trigonal ordered In<sub>0.25</sub>Ga<sub>0.75</sub>Se<sub>0.25</sub>S<sub>0.75</sub> [P3m1, #156], Bi<sub>Se</sub>, 1 of 4 replaced by PBE+D3(BJ) (remark: doubtful: the moment doesn't fit the electron count, so bands are partly filled on this k-mesh) → net spin magnetic moment per cell 0.556 μ_B, maximum local spin moment 0.168 μ_B
cubic Al<sub>2</sub>OsRh [Fm-3m, #225] by PET-OMat-S (machine-learned potential) → average volume per atom 13.6 Å³ per atom